{"formula": "C18H12Br4", "sg": "P-1", "case": "+1.2% biaxial strain in the (001) plane", "xc": "rVV10", "remark": "doubtful", "mh* (harmonic average over directions) [m₀]": 0.526}